DFT results

Sr3Sc2O5Te(102) (P4/mmm), terminated by half a layer of Sr, with O beneath, from the bulk band edges; r2SCAN; electron affinity: 0.62 eV
rutile stannic oxide, carbon atom occupying a tin lattice site (C_Sn), growth conditions most conducive to defect formation; r2SCAN with HSE06 band edges (remark: further charges may be stable); formation energy at the VBM for charge state +1: 3.13 eV; formation energy at the VBM for charge state 0: 4.41 eV
Pu2C3-type diyttrium tricarbide, neutral carbon vacancy (V_C), C-rich regime; r2SCAN; formation energy before relaxation: 1.45 eV
ZnAl10O16 (R3m), holmium atom occupying a zinc lattice site (Ho_Zn); r2SCAN with HSE06 band edges (remark: further charges may be stable); number of unpaired electrons outside 4f shells in charge state +1: 0.00; number of unpaired electrons outside 4f shells in charge state 0: 1
Sc4SeS5 (C2/m), fluorine atom occupying a selenium lattice site (F_Se), growth conditions most conducive to defect formation; r2SCAN with HSE06 band edges; formation energy at the VBM for charge state +1: 0.12 eV; formation energy at the VBM for charge state 0: 1.09 eV
beta-tin(II) sulfide(010) (Cmcm), Sn-terminated, with S beneath, from the bulk band edges; r2SCAN+rVV10; ionisation energy: 4.20 eV [measured: SnS (Pnma): ionisation energy = 4.71 eV (single crystal, 300 K, XPS)]
SrMg2Pt(100) (Cmcm), SrMg2Pt-terminated, with SrMg2Pt beneath; r2SCAN; specific surface energy: 0.86 J/m^2
potassium strontium hexanitrocuprate(II) (Fmmm), (001) facet, N-terminated, with 2 O beneath, from the bulk band edges; HSE06; ionisation energy: 6.48 eV
Mo5Ge3 (I4/mcm), dilute-limit Ga incorporation; r2SCAN (remark: it replaces Ge; with a chemical potential of -0.14 eV for the replaced atom); solution enthalpy referenced to the pure solute element: -0.59 eV
Zr2GeSiTe2 (P-4m2); r2SCAN+rVV10; exfoliation energy: 29.0 meV/Å²; exfoliation energy: 67 meV/atom; monolayer density of states at the Fermi level: 0.23 per eV per atom; monolayer work function: 4.85 eV; single-layer thickness (outermost atoms, center to center): 7.02 Å
BaAgP3O9 (P212121), barium self-interstitial (Ba_i), growth conditions most conducive to defect formation; r2SCAN with HSE06 band edges (remark: further charges may be stable); energy of defect formation with the Fermi level at the gap centre: 4.75 eV
RbCuPdF5(110) (Imma), RbF-terminated, with 2 F beneath and, on the other side, terminated by 2 F, with CuPd beneath; r2SCAN; averaged surface energy E_surf: 0.42 J/m^2; mean tensile surface stress averaged over in-plane directions: 0.1 N/m
BaZn2Al2(001) (I4/mmm), terminated by half a layer of Ba, with Zn beneath; r2SCAN; work function Φ: 1.65 eV
dibarium trisilicate (P21/c); r2SCAN; shortest Si–O distance: 1.58 Å; shortest Ba–O distance: 2.65 Å
MnPdGe(0001) (P-62m), Pd3Ge2-terminated, with Mn3Ge beneath; r2SCAN; work function Φ: 4.84 eV
L21 Au2ZrIn(100), terminated by half a layer of Au, with ZrIn beneath; r2SCAN; specific surface energy: 1.28 J/m^2